Simulation summary

polar orthorhombic (Pca21) HfO2 with Si on 3.12% of the cation sites and Ce on 3.12% of the cation sites, stress-free, one quasi-random Hf30SiCeO64 cell
functional: r2SCAN+rVV10
average Born effective charge of Si: 4.37 e
average Born effective charge of Hf: 5.21 e
average Born effective charge of Ce: 5.44 e
average Born effective charge of O: -2.59 e